When Bi₂Pd (No. 139) (+2.4% biaxial strain parallel to (001)) is calculated with PBE+D3(BJ), the lowest Γ-point phonon frequency excluding acoustic modes (imaginary reported as negative) is 43.65 1/cm.
We ran DFT (PBEsol) on BiSb (R3m) (+3% biaxial strain in the (11-20) plane) and found that its lowest Γ-point phonon frequency excluding acoustic modes (imaginary reported as negative) is 85.30 1/cm.
When ordered W₀.₅Mo₀.₅N (No. 156) (under uniaxial strain of +2.25% in the [0001] direction, other dimensions fixed) is calculated with DFT (PBEsol), the lowest Γ-point phonon frequency excluding acoustic modes (imaginary reported as negative) is 97.08 1/cm.
When Al₃P₂As (No. 156) is calculated with PBE+D3(BJ), the lowest Γ-point phonon frequency excluding acoustic modes (imaginary reported as negative) is 75.54 1/cm.
When PbSi5N8 (I-4) is calculated with PET-MAD-S 1.6 (machine-learned potential), the lowest Γ-point phonon frequency excluding acoustic modes (imaginary reported as negative) is 124.1 1/cm.
When ordered AlSb₀.₂₅As₀.₇₅ (No. 156) is calculated with RPBE+D3, the lowest Γ-point phonon frequency excluding acoustic modes (imaginary reported as negative) is 45.70 1/cm.
We ran optB88-vdW on alpha-Ti (P63/mmc) and found that its lowest Γ-point phonon frequency excluding acoustic modes (imaginary reported as negative) is 124.7 1/cm.
When ordered Nb₀.₅Ta₀.₅C (No. 123) (cell parameters taken from VTaC₂) is calculated with DFT (PBE), the lowest Γ-point phonon frequency excluding acoustic modes (imaginary reported as negative) is 195.7 1/cm.
When Ge₂Bi₂STe₄ (No. 8) is calculated with PET-OMAD-S (machine-learned potential), the lowest Γ-point phonon frequency excluding acoustic modes (imaginary reported as negative) is -152.2 1/cm.
We ran PBE+D3(BJ) on MoSSe (No. 186) and found that its lowest Γ-point phonon frequency excluding acoustic modes (imaginary reported as negative) is 33.49 1/cm.
When CuPt-ordered Ga₀.₅Al₀.₅As (under uniaxial strain of -4.5% in the [0001] direction, other dimensions fixed) is calculated with GFN1-xTB (tight binding), the lowest Γ-point phonon frequency excluding acoustic modes (imaginary reported as negative) is 32.56 1/cm.
When ScGaN₂O₈ (No. 81) is calculated with revPBE, the lowest Γ-point phonon frequency excluding acoustic modes (imaginary reported as negative) is 47.20 1/cm.
We ran PET-OMAD-S (machine-learned potential) on Ti2CdPb (Pmmm) and found that its lowest Γ-point phonon frequency excluding acoustic modes (imaginary reported as negative) is 72.69 1/cm.
When ordered CdTe₀.₅Se₀.₅ (No. 115) (-4.5% biaxial strain parallel to (001)) is calculated with CHGNet 0.3.0 (machine-learned potential), the lowest Γ-point phonon frequency excluding acoustic modes (imaginary reported as negative) is 26.75 1/cm.
When Rh₃Cu₃Al₂ (No. 166) is calculated with MACE-MPA-0 (machine-learned potential), the lowest Γ-point phonon frequency excluding acoustic modes (imaginary reported as negative) is 66.30 1/cm.
When AlBP₂ (No. 115) is calculated with DFT (PBE), the lowest Γ-point phonon frequency excluding acoustic modes (imaginary reported as negative) is 190.2 1/cm.
When TiNbSi₂ (No. 25) is calculated with PET-OMat-S (machine-learned potential), the lowest Γ-point phonon frequency excluding acoustic modes (imaginary reported as negative) is 100.2 1/cm.
We ran PET-OMat-S (machine-learned potential) on MoSiC₂ (No. 156) (under uniaxial strain of +3% in the [0001] direction, other dimensions fixed) and found that its lowest Γ-point phonon frequency excluding acoustic modes (imaginary reported as negative) is 169.8 1/cm.
When Hf3CN2 (Immm) is calculated with PET-OMat-S (machine-learned potential), the lowest Γ-point phonon frequency excluding acoustic modes (imaginary reported as negative) is 128.3 1/cm.
When Cs₂PdAgF₆ (No. 225) is calculated with DFT (PBEsol), the lowest Γ-point phonon frequency excluding acoustic modes (imaginary reported as negative) is -163.9 1/cm.
When Ga4P3Sb (Cm) is calculated with PET-OMat-S (machine-learned potential), the lowest Γ-point phonon frequency excluding acoustic modes (imaginary reported as negative) is 53.83 1/cm.
When InAlAsBi (R3m) (on the lattice of InAlAsSb) is calculated with DFT (PBEsol), the lowest Γ-point phonon frequency excluding acoustic modes (imaginary reported as negative) is 31.33 1/cm.
We ran MACE-MPA-0 (machine-learned potential) on W₂MoSi₆ (No. 21) (-1% strain applied along the [001] axis) and found that its lowest Γ-point phonon frequency excluding acoustic modes (imaginary reported as negative) is 127.0 1/cm.
We ran PET-OMat-S (machine-learned potential) on WPtPd₂Si₄ (No. 6) and found that its lowest Γ-point phonon frequency excluding acoustic modes (imaginary reported as negative) is 79.51 1/cm.
When WMoS2Se2 (P-6m2) (-0.5% biaxial strain in the (0001) plane) is calculated with PBE+D3(BJ), the lowest Γ-point phonon frequency excluding acoustic modes (imaginary reported as negative) is 32.74 1/cm.
When Li8BaSrB4O12 (Cmmm) is calculated with MACE-MPA-0 (machine-learned potential), the lowest Γ-point phonon frequency excluding acoustic modes (imaginary reported as negative) is 71.90 1/cm.
We ran PET-MAD-S 1.6 (machine-learned potential) on cadmium pyroantimonate (Cd₂Sb₂O₇) (No. 12) and found that its lowest Γ-point phonon frequency excluding acoustic modes (imaginary reported as negative) is 86.42 1/cm.
We ran PET-OMat-S (machine-learned potential) on SnSi₂Ge₃ (No. 119) (+3% biaxial strain parallel to (001)) and found that its lowest Γ-point phonon frequency excluding acoustic modes (imaginary reported as negative) is 66.02 1/cm.
We ran rVV10 on tungsten disulfide (WS₂) (No. 194) (cell parameters taken from WSe₂) and found that its lowest Γ-point phonon frequency excluding acoustic modes (imaginary reported as negative) is 12.67 1/cm.
We ran SevenNet-l3i5 (machine-learned potential) on AgNS₃ (No. 161) and found that its lowest Γ-point phonon frequency excluding acoustic modes (imaginary reported as negative) is 19.58 1/cm.
We ran r2SCAN meta-GGA on hcp copper and found that its lowest Γ-point phonon frequency excluding acoustic modes (imaginary reported as negative) is 113.8 1/cm.
We ran SevenNet-l3i5 (machine-learned potential) on InAlCdO₄ (No. 160) and found that its lowest Γ-point phonon frequency excluding acoustic modes (imaginary reported as negative) is 69.54 1/cm.